Relaxed structures from a DFT study of these cases:
- an O vacancy with added 2 H near the interface of monoclinic HfO2(001) on amorphous SiO2
- an O vacancy near the interface of monoclinic HfO2(001) on amorphous SiO2

They can include metastable forms and reference structures, such as a clean host or a free molecule. Learned potentials proposed many of the starting structures, and made any amorphous part.

A periodic cell (H2Hf50O177Si39, charge +2), relaxed in r2SCAN:
268
Lattice="11.4649 0 0 0.1224 11.5557 0 0 0 26.6217" pbc="T T T"
O 0.519 4.082 0.038
O 10.461 1.846 0.097
O 2.869 8.651 0.079
O 7.931 8.851 0.121
O 3.422 11.326 0.088
O 1.17 6.738 0.204
O 6.121 4.168 0.309
O 2.763 2.298 0.515
O 9.637 5.296 0.542
O 0.577 9.314 0.501
O 7.429 0.271 0.628
O 5.466 7.035 0.723
Hf 5.66 11.41 0.668
Hf 3.556 6.792 0.902
Hf 9.985 9.024 0.956
Hf 0.758 2.24 1.2
Hf 7.739 4.504 1.226
Hf 9.11 0.787 1.388
Hf 4.689 3.2 1.365
Hf 2.384 10.107 1.527
Hf 0.126 5.583 1.556
Hf 6.818 8.001 1.668
O 1.163 0.319 1.775
O 8.278 2.695 1.823
O 3.595 4.924 1.756
O 5.872 9.751 1.926
O 10.626 7.36 2
O 5.454 1.475 2.38
O 10.111 10.701 2.408
O 0.9 3.779 2.535
O 7.737 6.174 2.468
O 3.272 8.367 2.559
O 10.79 1.76 2.738
O 8.606 8.674 2.732
O 6.282 4.048 2.833
O 1.642 6.281 2.832
O 3.843 10.978 2.766
O 3.514 2.867 3.222
O 10.315 5.116 3.233
O 8.103 0.547 3.299
O 1.229 9.748 3.274
O 5.852 7.568 3.482
Hf 0.191 0.012 3.64
Hf 7.133 2.307 3.656
Hf 2.597 4.631 3.677
Hf 9.499 6.966 3.675
Hf 4.815 9.352 3.728
Hf 3.941 1.069 4.003
Hf 10.848 3.356 4.142
Hf 1.75 7.944 4.098
Hf 8.651 10.298 4.091
Hf 6.301 5.698 4.164
O 1.922 0.805 4.404
O 8.838 3.037 4.515
O 4.309 5.389 4.497
O 6.64 9.959 4.544
O 11.209 7.577 4.563
O 5.862 1.287 5.049
O 1.288 3.639 5.102
O 8.216 5.922 5.13
O 10.521 10.544 5.051
O 3.625 8.248 5.152
O 11.136 1.461 5.34
O 4.343 10.737 5.335
O 6.586 3.784 5.404
O 2.028 6.082 5.413
O 8.928 8.38 5.38
O 3.596 2.07 5.903
O 1.358 8.971 5.929
O 10.476 4.381 5.973
O 8.256 11.257 5.967
O 5.957 6.665 6.076
Hf 6.241 11.092 6.229
Hf 1.583 1.746 6.277
Hf 3.871 6.376 6.337
Hf 10.851 8.62 6.335
Hf 8.476 4.016 6.352
Hf 9.909 0.396 6.711
Hf 5.294 2.794 6.732
Hf 7.779 7.286 6.718
Hf 3.091 9.655 6.724
Hf 0.752 5.058 6.787
O 2.154 11.448 7.038
O 8.96 2.204 7.13
H 6.736 9.07 7.14
O 4.402 4.599 7.175
O 11.283 6.859 7.244
O 6.197 1.092 7.666
O 1.654 3.366 7.711
O 10.886 10.252 7.656
O 8.527 5.664 7.799
O 4.061 7.955 7.763
O 0.102 1.283 7.946
O 4.887 10.509 7.893
O 7.039 3.608 8.031
O 2.432 5.946 8.039
O 9.28 8.18 8.027
H 5.74 6.605 8.181
O 8.827 0.055 8.527
O 4.268 2.471 8.55
O 2.056 9.306 8.52
O 11.144 4.704 8.634
O 6.515 6.986 8.629
Hf 7.931 1.836 8.92
Hf 1.096 11.118 8.883
Hf 3.31 4.242 8.991
Hf 5.579 8.9 9.018
Hf 10.237 6.508 9.087
Hf 4.698 0.648 9.295
Hf 0.166 2.888 9.382
Hf 9.395 9.806 9.368
Hf 7.156 5.079 9.535
Hf 2.486 7.558 9.483
O 2.72 0.26 9.655
O 7.363 9.486 9.673
O 9.641 2.428 9.874
O 5.117 4.909 9.866
O 0.536 7.092 9.931
O 11.271 10.122 10.201
O 6.593 0.829 10.264
O 2.031 3.188 10.304
O 9.002 5.346 10.424
O 4.444 7.773 10.402
O 0.467 0.982 10.539
O 5.108 10.268 10.528
O 7.348 3.274 10.574
O 2.861 5.615 10.653
O 9.695 7.91 10.716
O 4.322 1.631 11.068
O 2.111 8.829 11.136
O 8.963 10.923 11.124
O 11.27 3.828 11.284
Hf 2.308 1.214 11.541
O 6.738 6.088 11.515
Hf 7.059 10.448 11.616
Hf 9.255 3.575 11.653
Hf 4.723 5.894 11.677
Hf 0.118 8.226 11.739
Hf 6.134 2.159 11.843
Hf 10.757 11.513 11.837
Hf 3.849 9.463 11.949
Hf 1.563 4.586 12.066
O 7.506 8.731 12.335
O 3.041 11.153 12.35
Hf 8.421 7.011 12.42
O 5.021 3.846 12.505
O 1.475 6.848 12.586
O 10.981 9.809 12.706
O 9.646 1.636 12.803
O 7.234 0.631 12.891
O 2.552 2.879 12.852
O 4.019 7.677 13.006
O 0.708 0.639 13.124
O 7.616 3.036 13.079
O 9.357 4.915 13.119
O 5.47 10.497 13.095
O 10.491 7.044 13.172
O 3.295 5.368 13.301
O 4.795 1.579 13.602
Si 4.003 3.09 13.57
Si 2.722 6.864 13.621
Si 8.263 1.67 13.684
O 0.476 4.756 13.674
Si 10.592 5.566 13.975
Si 5.044 0.029 14.268
O 1.605 9.816 14.252
O 8.083 6.937 14.369
Si 0.851 11.292 14.467
O 10.798 11.044 15.029
O 3.878 3.478 15.082
O 2.298 7.405 15.082
O 3.932 11.004 15.082
O 8.224 1.644 15.299
O 6.151 0.243 15.403
Si 1.597 8.802 15.544
O 8.949 9.146 15.507
O 10.411 5.393 15.566
O 1.548 0.425 15.698
Si 8.235 7.696 15.78
O 11.505 8.654 15.926
Si 10.338 9.801 15.988
Si 6.899 1.38 16.267
Si 2.912 11.126 16.322
O 6.018 2.745 16.419
O 6.77 7.864 16.408
Si 4.621 3.585 16.508
O 4.786 5.169 16.75
O 2.422 9.609 16.692
O 9.067 6.956 16.982
Si 10.275 5.889 17.107
O 10.215 10.358 17.478
O 3.445 0.335 17.564
O 3.565 2.982 17.555
O 0.191 6.589 17.572
O 7.197 0.787 17.732
O 4.582 7.714 17.657
Si 6.091 8.322 17.79
Si 4.224 6.148 17.925
O 6.329 9.909 17.864
O 2.647 5.979 18.125
O 10.016 4.735 18.252
Si 3.1 1.695 18.398
O 1.522 1.701 18.7
Si 7.035 11.075 18.74
Si 1.237 6.378 18.784
Si 10.073 10.593 19.061
O 5.021 5.648 19.238
O 6.678 7.697 19.18
O 10.755 0.378 19.444
O 8.478 10.684 19.381
O 1.387 7.732 19.633
O 3.995 1.719 19.723
Si 10.729 4.402 19.709
O 0.674 5.199 19.735
Si 0.395 1.478 19.851
O 10.775 9.375 19.871
O 5.946 11.355 19.896
O 11.03 2.847 19.976
Si 6.173 6.431 20.051
O 7.418 5.462 20.341
Si 0.748 8.931 20.48
O 1.828 10.151 20.462
Si 4.832 0.769 20.718
O 9.827 4.869 20.974
O 1.188 1.025 21.215
O 5.865 1.69 21.54
O 5.479 6.816 21.478
Si 8.351 5.011 21.58
Si 2.196 11.258 21.602
O 3.805 11.553 21.597
O 5.235 4.179 21.973
O 0.537 8.496 22.035
O 7.766 3.589 22.167
Si 6.265 2.993 22.377
Si 5.035 5.685 22.545
O 8.3 6.174 22.739
O 1.692 10.626 23.038
O 3.536 5.802 23.078
Si 0.731 9.338 23.397
O 6.06 2.49 23.919
O 5.976 5.812 23.863
Si 7.368 6.581 24.013
O 10.76 9.797 23.971
O 10.103 0.696 24.324
O 1.686 4.691 24.35
O 7.095 8.147 24.28
O 11.214 2.985 24.402
Si 3.205 5.167 24.534
O 8.254 10.41 24.507
O 3.518 1.427 24.583
O 1.322 8.396 24.58
O 10.679 5.498 24.758
Si 9.786 10.762 24.796
Si 4.796 2.43 24.894
O 4.109 3.881 24.96
Si 0.311 4.359 25.044
Si 11.063 1.615 25.191
Si 7.255 9.403 25.295
O 8.103 6.01 25.359
O 1.1 1.086 25.683
O 3.441 6.227 25.681
O 5.921 10.182 25.74
Si 9.659 6.205 25.781
Si 2.739 1.097 25.965
O 10.118 7.715 26.015
Si 1.37 8.218 26.173
O 5.196 1.825 26.375
O 9.95 10.776 26.426

A periodic cell (H2Hf50O177Si39, charge +3, net moment 1 μB), relaxed in r2SCAN:
268
Lattice="11.4649 0 0 0.1224 11.5557 0 0 0 26.6217" pbc="T T T"
O 0.527 4.092 0.023
O 10.469 1.824 0.1
O 1.249 6.738 0.115
O 2.922 8.661 0.087
O 7.944 8.818 0.104
O 3.436 11.341 0.074
O 6.148 4.169 0.311
O 2.773 2.305 0.535
O 9.654 5.278 0.523
O 0.61 9.287 0.487
O 7.442 0.249 0.627
O 5.366 7.039 0.715
Hf 5.67 11.399 0.683
Hf 9.994 9.009 0.955
Hf 3.486 6.828 1.104
Hf 0.766 2.223 1.197
Hf 7.766 4.474 1.229
Hf 9.118 0.765 1.394
Hf 4.723 3.192 1.389
Hf 2.407 10.13 1.531
Hf 0.108 5.542 1.569
Hf 6.801 7.962 1.631
O 1.175 0.309 1.766
O 8.297 2.667 1.825
O 3.631 4.91 1.767
O 5.897 9.728 1.923
O 10.675 7.341 1.987
O 5.471 1.457 2.388
O 7.741 6.16 2.439
O 10.128 10.675 2.404
O 0.91 3.779 2.527
O 3.288 8.368 2.57
O 10.811 1.745 2.736
O 8.611 8.645 2.706
O 6.303 4.024 2.832
O 1.712 6.295 2.751
O 3.875 10.966 2.756
O 3.538 2.862 3.237
O 10.328 5.1 3.203
O 8.121 0.527 3.299
O 1.252 9.743 3.266
O 5.851 7.545 3.452
Hf 0.203 0.002 3.65
Hf 7.151 2.287 3.67
Hf 2.61 4.612 3.686
Hf 9.503 6.961 3.668
Hf 4.854 9.349 3.741
Hf 3.959 1.059 4.017
Hf 1.75 7.944 4.114
Hf 8.667 10.277 4.091
Hf 10.86 3.332 4.154
Hf 6.312 5.68 4.163
O 1.937 0.792 4.397
O 8.855 3.026 4.511
O 4.319 5.38 4.487
O 11.22 7.559 4.55
O 6.659 9.937 4.547
O 10.537 10.534 5.045
O 5.882 1.276 5.052
O 1.302 3.627 5.094
O 8.231 5.918 5.106
O 3.636 8.247 5.143
O 11.15 1.454 5.335
O 4.366 10.733 5.331
O 6.603 3.779 5.4
O 2.035 6.073 5.38
O 8.944 8.368 5.361
O 3.611 2.056 5.905
O 1.365 8.959 5.924
O 10.488 4.378 5.957
O 8.271 11.241 5.959
O 5.967 6.659 6.056
Hf 6.259 11.081 6.245
Hf 1.597 1.735 6.286
Hf 3.88 6.37 6.334
Hf 10.856 8.613 6.34
Hf 8.488 4.008 6.358
Hf 9.918 0.388 6.718
Hf 5.309 2.789 6.739
Hf 7.785 7.279 6.712
Hf 3.105 9.649 6.73
Hf 0.761 5.053 6.79
O 2.165 11.438 7.03
O 8.972 2.198 7.124
H 6.75 9.068 7.128
O 4.413 4.596 7.164
O 11.293 6.853 7.233
O 10.896 10.242 7.649
O 6.207 1.081 7.664
O 1.664 3.357 7.703
O 8.533 5.659 7.779
O 4.074 7.945 7.754
O 0.113 1.273 7.939
O 4.894 10.5 7.889
O 7.049 3.6 8.026
O 2.438 5.94 8.02
O 9.286 8.175 8.011
H 5.735 6.602 8.2
O 8.837 0.05 8.52
O 4.281 2.47 8.547
O 2.067 9.299 8.512
O 11.152 4.698 8.62
O 6.526 6.983 8.617
Hf 7.94 1.831 8.926
Hf 1.106 11.112 8.887
Hf 3.318 4.24 8.991
Hf 5.587 8.896 9.023
Hf 10.242 6.504 9.086
Hf 4.702 0.646 9.302
Hf 0.172 2.883 9.384
Hf 9.4 9.798 9.373
Hf 7.161 5.076 9.538
Hf 2.491 7.553 9.488
O 2.725 0.26 9.65
O 7.368 9.489 9.664
O 9.648 2.423 9.87
O 5.122 4.911 9.858
O 0.54 7.086 9.924
O 11.278 10.122 10.196
O 6.599 0.831 10.264
O 2.038 3.189 10.298
O 9.013 5.339 10.403
O 4.453 7.77 10.398
O 0.473 0.981 10.534
O 5.113 10.268 10.526
O 7.355 3.272 10.572
O 2.866 5.617 10.644
O 9.699 7.914 10.7
O 4.327 1.63 11.066
O 2.118 8.826 11.127
O 8.967 10.925 11.116
O 11.275 3.826 11.277
Hf 2.31 1.218 11.545
O 6.746 6.083 11.506
Hf 7.062 10.458 11.617
Hf 9.259 3.575 11.655
Hf 4.727 5.894 11.676
Hf 0.119 8.229 11.735
Hf 6.138 2.162 11.848
Hf 10.76 11.518 11.837
Hf 3.856 9.466 11.951
Hf 1.564 4.59 12.067
O 7.5 8.736 12.324
O 3.041 11.152 12.341
Hf 8.415 7.017 12.431
O 5.023 3.851 12.498
O 1.475 6.848 12.578
O 10.981 9.811 12.697
O 9.65 1.643 12.798
O 7.242 0.636 12.889
O 2.556 2.885 12.852
O 4.021 7.675 12.999
O 0.715 0.646 13.116
O 7.621 3.04 13.077
O 9.351 4.93 13.105
O 5.471 10.508 13.092
O 10.486 7.055 13.167
O 3.293 5.371 13.292
O 4.797 1.588 13.603
Si 4.008 3.1 13.572
Si 2.722 6.868 13.617
Si 8.269 1.675 13.687
O 0.467 4.762 13.666
Si 10.587 5.576 13.969
O 1.607 9.823 14.243
Si 5.046 0.036 14.272
O 8.06 6.953 14.37
Si 0.855 11.301 14.462
O 10.796 11.055 15.01
O 3.895 3.51 15.077
O 2.293 7.411 15.073
O 3.934 11.008 15.083
O 8.231 1.649 15.299
O 6.157 0.251 15.401
Si 1.591 8.809 15.536
O 8.941 9.161 15.494
O 10.396 5.408 15.555
O 1.549 0.432 15.692
Si 8.216 7.718 15.781
O 11.497 8.664 15.907
Si 10.333 9.813 15.972
Si 6.904 1.389 16.266
Si 2.91 11.129 16.321
O 6.023 2.753 16.414
O 6.756 7.902 16.415
Si 4.629 3.596 16.511
O 2.414 9.614 16.686
O 4.804 5.175 16.78
O 9.046 6.969 16.975
Si 10.254 5.905 17.095
O 3.561 2.985 17.539
O 10.214 10.375 17.46
O 3.437 0.337 17.567
O 0.167 6.61 17.561
O 4.558 7.727 17.645
O 7.197 0.799 17.733
Si 6.059 8.351 17.791
Si 4.201 6.163 17.927
O 6.284 9.939 17.877
O 2.621 5.979 18.09
O 9.996 4.747 18.234
Si 3.088 1.704 18.386
O 1.508 1.715 18.68
Si 7.025 11.092 18.742
Si 1.221 6.39 18.762
Si 10.064 10.603 19.043
O 6.633 7.732 19.193
O 4.957 5.695 19.277
O 10.738 0.391 19.434
O 8.469 10.679 19.367
O 1.396 7.747 19.606
O 3.979 1.736 19.715
Si 10.709 4.418 19.689
O 0.651 5.223 19.725
Si 0.377 1.496 19.827
O 10.772 9.384 19.85
O 5.961 11.398 19.917
O 11.014 2.865 19.958
Si 6.126 6.472 20.067
O 7.371 5.498 20.344
Si 0.75 8.944 20.447
O 1.82 10.172 20.438
Si 4.814 0.794 20.716
O 9.795 4.882 20.949
O 1.174 1.051 21.193
O 5.454 6.853 21.514
O 3.666 0.013 21.59
O 5.808 1.727 21.574
Si 8.325 5.034 21.557
Si 2.18 11.284 21.572
O 5.175 4.218 22.021
O 0.55 8.502 22.007
O 7.726 3.622 22.151
Si 6.229 3.034 22.383
Si 5.024 5.729 22.585
O 8.293 6.187 22.731
O 1.665 10.662 23.012
O 3.537 5.88 23.178
Si 0.739 9.353 23.357
O 6.061 2.562 23.943
O 5.974 5.836 23.897
Si 7.375 6.597 24.005
O 10.764 9.749 23.973
O 10.133 0.656 24.318
O 1.658 4.613 24.303
O 7.094 8.161 24.266
O 11.161 2.965 24.404
Si 3.141 5.127 24.542
O 1.393 8.435 24.537
O 8.261 10.412 24.513
O 3.524 1.501 24.593
O 10.684 5.498 24.735
Si 9.801 10.729 24.79
Si 4.815 2.475 24.928
O 4.118 3.944 25.046
Si 0.276 4.329 25.027
Si 11.064 1.59 25.193
Si 7.259 9.405 25.29
O 8.113 6.034 25.356
O 1.117 1.109 25.686
O 3.186 6.205 25.777
Si 9.668 6.199 25.768
O 5.928 10.174 25.753
Si 2.757 1.123 25.969
O 10.167 7.692 26.021
Si 1.444 8.273 26.121
O 5.211 1.835 26.391
O 9.971 10.743 26.422

A periodic cell (H2Hf50O177Si39, charge +4), relaxed in r2SCAN:
268
Lattice="11.4649 0 0 0.1224 11.5557 0 0 0 26.6217" pbc="T T T"
O 0.527 4.085 0.034
O 10.482 1.83 0.092
O 2.868 8.652 0.088
O 7.939 8.833 0.113
O 3.448 11.331 0.081
O 1.159 6.749 0.173
O 6.138 4.151 0.289
O 2.78 2.294 0.52
O 9.644 5.285 0.534
O 0.57 9.319 0.479
O 7.435 0.27 0.627
Hf 5.647 11.401 0.696
O 5.415 7.011 0.751
Hf 3.501 6.795 0.993
Hf 9.983 9.011 0.964
Hf 0.773 2.234 1.196
Hf 7.756 4.49 1.22
Hf 9.136 0.779 1.39
Hf 4.698 3.19 1.379
Hf 2.392 10.113 1.529
Hf 0.121 5.568 1.556
Hf 6.815 7.973 1.655
O 1.174 0.315 1.77
O 8.281 2.674 1.802
O 3.608 4.901 1.759
O 5.888 9.732 1.92
O 10.64 7.353 1.995
O 5.468 1.454 2.376
O 10.122 10.685 2.402
O 0.908 3.775 2.533
O 7.743 6.158 2.455
O 3.285 8.367 2.561
O 10.797 1.749 2.728
O 8.604 8.659 2.721
O 3.868 10.971 2.748
O 6.292 4.031 2.819
O 1.692 6.287 2.781
O 3.535 2.856 3.23
O 10.327 5.109 3.221
O 8.119 0.539 3.294
O 1.24 9.741 3.265
O 5.866 7.559 3.476
Hf 0.2 0.004 3.642
Hf 7.14 2.293 3.661
Hf 2.605 4.616 3.679
Hf 9.504 6.959 3.675
Hf 4.834 9.343 3.731
Hf 3.95 1.055 4.011
Hf 10.857 3.344 4.142
Hf 1.757 7.939 4.101
Hf 8.659 10.287 4.091
Hf 6.309 5.683 4.161
O 1.932 0.791 4.4
O 8.847 3.032 4.502
O 4.317 5.384 4.486
O 6.65 9.953 4.541
O 11.22 7.565 4.555
O 5.873 1.279 5.047
O 10.532 10.536 5.048
O 1.298 3.628 5.098
O 8.225 5.916 5.122
O 3.634 8.243 5.147
O 11.145 1.454 5.333
O 4.353 10.729 5.33
O 6.595 3.777 5.394
O 2.033 6.072 5.392
O 8.939 8.372 5.372
O 3.605 2.055 5.905
O 1.367 8.962 5.928
O 10.484 4.375 5.965
O 8.266 11.247 5.964
O 5.964 6.654 6.069
Hf 6.253 11.083 6.233
Hf 1.591 1.739 6.278
Hf 8.484 4.011 6.348
Hf 3.88 6.372 6.328
Hf 10.858 8.616 6.332
Hf 9.917 0.392 6.709
Hf 5.304 2.787 6.729
Hf 7.785 7.28 6.713
Hf 3.102 9.651 6.725
Hf 0.759 5.053 6.781
O 2.157 11.438 7.035
O 8.968 2.2 7.124
H 6.744 9.067 7.133
O 4.404 4.592 7.163
O 11.29 6.854 7.237
O 6.205 1.085 7.664
O 1.66 3.362 7.707
O 10.893 10.246 7.657
O 8.534 5.658 7.793
O 4.067 7.947 7.76
O 0.108 1.279 7.94
O 4.894 10.502 7.89
O 7.044 3.604 8.022
O 2.436 5.943 8.028
O 9.288 8.176 8.022
H 5.742 6.606 8.181
O 8.838 0.054 8.528
O 4.279 2.468 8.548
O 2.066 9.302 8.528
O 11.149 4.701 8.629
O 6.522 6.984 8.622
Hf 7.936 1.834 8.916
Hf 1.101 11.114 8.879
Hf 3.318 4.235 8.979
Hf 5.587 8.896 9.016
Hf 10.245 6.504 9.079
Hf 4.706 0.643 9.291
Hf 0.168 2.884 9.375
Hf 9.402 9.803 9.363
Hf 7.159 5.076 9.525
Hf 2.492 7.547 9.472
O 2.726 0.259 9.648
O 7.371 9.489 9.669
O 9.646 2.427 9.878
O 5.12 4.912 9.858
O 0.536 7.099 9.931
O 11.281 10.113 10.211
O 6.601 0.827 10.265
O 2.036 3.183 10.298
O 9.005 5.357 10.426
O 4.443 7.774 10.402
O 0.473 0.983 10.53
O 5.117 10.265 10.526
O 7.353 3.276 10.567
O 2.861 5.612 10.646
O 9.693 7.919 10.717
O 4.328 1.625 11.065
O 8.972 10.922 11.122
O 2.116 8.817 11.152
O 11.277 3.824 11.287
Hf 2.319 1.213 11.529
O 6.742 6.089 11.508
Hf 7.063 10.466 11.607
Hf 9.257 3.583 11.651
Hf 4.732 5.887 11.673
Hf 0.114 8.247 11.73
Hf 6.14 2.165 11.841
Hf 10.757 11.543 11.829
Hf 1.582 4.574 12.037
Hf 3.874 9.449 11.951
O 7.511 8.735 12.321
O 3.053 11.14 12.338
Hf 8.429 7.011 12.388
O 5.021 3.846 12.5
O 1.479 6.873 12.58
O 10.972 9.833 12.714
O 9.655 1.644 12.804
O 2.555 2.876 12.844
O 7.241 0.64 12.887
O 4.033 7.666 13.009
O 0.728 0.637 13.107
O 7.628 3.046 13.071
O 9.366 4.936 13.118
O 5.477 10.498 13.09
O 10.492 7.073 13.168
O 3.286 5.365 13.286
O 4.798 1.579 13.598
Si 4.006 3.088 13.57
Si 2.733 6.861 13.625
Si 8.269 1.679 13.685
O 0.498 4.814 13.653
Si 10.599 5.598 13.968
O 1.605 9.808 14.235
Si 5.05 0.033 14.269
O 8.072 6.965 14.353
Si 0.864 11.293 14.452
O 10.804 11.049 15.006
O 3.878 3.487 15.077
O 2.297 7.401 15.079
O 3.931 11.002 15.07
O 8.226 1.65 15.297
O 6.155 0.243 15.402
Si 1.6 8.8 15.539
O 8.951 9.159 15.511
O 10.43 5.415 15.556
O 1.55 0.422 15.687
Si 8.226 7.714 15.775
O 11.505 8.659 15.911
Si 10.347 9.811 15.976
Si 6.9 1.388 16.264
Si 2.917 11.129 16.318
O 6.016 2.748 16.412
O 6.765 7.916 16.399
Si 4.622 3.59 16.505
O 4.793 5.174 16.75
O 2.422 9.612 16.682
O 9.046 6.947 16.964
Si 10.269 5.895 17.1
O 10.232 10.387 17.459
O 3.448 0.344 17.555
O 3.562 2.992 17.551
O 0.171 6.618 17.573
O 4.567 7.72 17.632
O 7.2 0.794 17.729
Si 6.066 8.342 17.785
Si 4.212 6.155 17.913
O 6.284 9.934 17.873
O 2.632 5.982 18.097
O 10.014 4.739 18.236
Si 3.1 1.702 18.39
O 1.521 1.7 18.695
Si 7.032 11.087 18.736
Si 1.232 6.386 18.772
Si 10.073 10.602 19.048
O 4.996 5.673 19.242
O 6.655 7.718 19.173
O 10.747 0.387 19.443
O 8.477 10.67 19.355
O 1.397 7.744 19.615
O 3.995 1.724 19.715
Si 10.724 4.411 19.697
O 0.668 5.212 19.724
Si 0.391 1.491 19.842
O 10.783 9.383 19.847
O 5.966 11.379 19.912
O 11.027 2.858 19.965
Si 6.155 6.453 20.05
O 7.405 5.49 20.333
O 1.826 10.163 20.449
Si 0.754 8.937 20.464
Si 4.827 0.783 20.719
O 9.818 4.884 20.956
O 1.177 1.03 21.209
O 5.466 6.834 21.482
O 3.675 0.006 21.591
O 5.841 1.705 21.56
Si 8.344 5.028 21.562
Si 2.191 11.267 21.593
O 5.215 4.197 21.983
O 0.536 8.502 22.018
O 7.756 3.607 22.145
Si 6.26 3.017 22.373
Si 5.029 5.705 22.552
O 8.3 6.182 22.733
O 1.683 10.637 23.028
O 3.539 5.838 23.115
Si 0.736 9.34 23.379
O 6.079 2.532 23.927
O 5.975 5.82 23.869
Si 7.371 6.583 24.005
O 10.764 9.775 23.978
O 10.125 0.682 24.318
O 1.686 4.684 24.344
O 7.091 8.149 24.276
O 11.219 2.978 24.397
Si 3.195 5.17 24.546
O 8.258 10.406 24.499
O 3.549 1.449 24.59
O 1.346 8.403 24.558
O 10.68 5.493 24.748
Si 9.792 10.754 24.782
Si 4.823 2.454 24.904
O 4.114 3.902 24.99
Si 0.307 4.352 25.037
Si 11.081 1.605 25.183
Si 7.264 9.399 25.29
O 8.102 6.014 25.358
O 1.123 1.086 25.674
O 3.37 6.215 25.735
Si 9.659 6.194 25.772
O 5.943 10.193 25.753
Si 2.757 1.103 25.961
O 10.122 7.705 26.011
Si 1.379 8.236 26.147
O 5.224 1.836 26.383
O 9.932 10.768 26.423
